DFT results

1. TiNbAlC (space group P63mc), gap: HSE06: Meep, on r2SCAN mask's difference in best focus between two pitches 6.7 nm, contrast of the mask's dense lines 93.4 %
2. TiW3P4 (space group Pm), gap: HSE06: Meep, on PBEsol mask's difference in best focus between two pitches 5.4 nm, contrast of the mask's dense lines 95.6 %
3. LaRhCu (space group Imma), gap: HSE06: Meep, on r2SCAN mask's difference in best focus between two pitches 13.8 nm, contrast of the mask's dense lines 92.5 %
4. Y2Zr2N3 (space group C2/m), gap: HSE06: an index that was given by hand (remark: with an index that was given by hand) mask's difference in best focus between two pitches 7.5 nm, thickness for an optical density of 3 at 193 nm 119 nm, contrast of the mask's dense lines 100 %, film's refractive index n at 193 nm 1.70, film's extinction coefficient k at 193 nm 0.90
5. Rh2ZnH2 (space group I4/mmm), gap: HSE06: an index that was given by hand (remark: with an index that was given by hand) mask's difference in best focus between two pitches 7.2 nm, thickness for an optical density of 3 at 193 nm 81 nm, contrast of the mask's dense lines 99.7 %, film's refractive index n at 193 nm 2.00, film's extinction coefficient k at 193 nm 1.30
6. Fe5Co2 (space group R-3m), gap: HSE06: an index that was given by hand (remark: with an index that was given by hand) mask's difference in best focus between two pitches 13.1 nm, thickness for an optical density of 3 at 193 nm 71 nm, contrast of the mask's dense lines 94.6 %, film's refractive index n at 193 nm 1.04, film's extinction coefficient k at 193 nm 1.58
7. La2InN (space group Cmcm), gap: HSE06: Meep, on r2SCAN mask's difference in best focus between two pitches 9.8 nm, contrast of the mask's dense lines 95.0 %
8. ScRu2B3 (space group Cmcm), gap: HSE06: Meep, on PBEsol mask's difference in best focus between two pitches 5.9 nm, contrast of the mask's dense lines 96.2 %
9. Ta2MnAl3 (space group R-3m), gap: HSE06: Meep, on r2SCAN mask's difference in best focus between two pitches 5.5 nm, contrast of the mask's dense lines 97.8 %
10. As8S3 (space group R-3m), gap: HSE06: Meep, on r2SCAN+D4 mask's difference in best focus between two pitches 13.9 nm, contrast of the mask's dense lines 92.2 %
11. Ti4Co3 (space group R-3), gap: HSE06: an index that was given by hand (remark: with an index that was given by hand) mask's difference in best focus between two pitches 13.9 nm, thickness for an optical density of 3 at 193 nm 40 nm, contrast of the mask's dense lines 91.2 %, film's refractive index n at 193 nm 0.96, film's extinction coefficient k at 193 nm 2.80
12. MgRuSn4 (space group I4/mcm), gap: HSE06: Meep, on PBEsol mask's difference in best focus between two pitches 16.0 nm, contrast of the mask's dense lines 91.8 %
13. LaRhBi2 (space group P4/nmm), gap: HSE06: Meep, on r2SCAN+rVV10 mask's difference in best focus between two pitches 7.2 nm, contrast of the mask's dense lines 95.6 %
14. TaCuSi (space group Pnma), gap: HSE06: Meep, on r2SCAN mask's difference in best focus between two pitches 5.4 nm, contrast of the mask's dense lines 95.3 %
15. SnIrTe (space group P21/c), gap: HSE06: Meep, on r2SCAN+rVV10 with the gap of HSE06 mask's difference in best focus between two pitches 8.9 nm, contrast of the mask's dense lines 92.6 %
16. Y4AsTe3 (space group Cmmm), gap: HSE06: an index that was given by hand (remark: with an index that was given by hand) mask's difference in best focus between two pitches 10.2 nm, thickness for an optical density of 3 at 193 nm 58 nm, contrast of the mask's dense lines 93.8 %, film's refractive index n at 193 nm 1.30, film's extinction coefficient k at 193 nm 1.90